substitutional P on the Ru site in amorphous Ru70Ta30, arithmetic mean over sites by r²SCAN (remark: not checked against measurements; a learned potential made the glass) -> substitutional formation energy referenced to bulk P and bulk Ru -1.33 eV